ωB97M-V//r2SCAN+rVV10 gives the reaction Ti* + 4 F* + 4 Al(CH3)3(g) → Ti vacancy + Ti(CH3)4(g) + 4 AlF(CH3)2(g) at a top Ti atom (originally bonded to 4 O and 2 F) on anatase TiO<sub>2</sub>(101) fluorinated to 10.3 F per nm² (1.16 nm² cell) (remark: r2SCAN+rVV10 missed its lab check on which materials etch) an overall reaction energy per atom removed of 4.09 eV.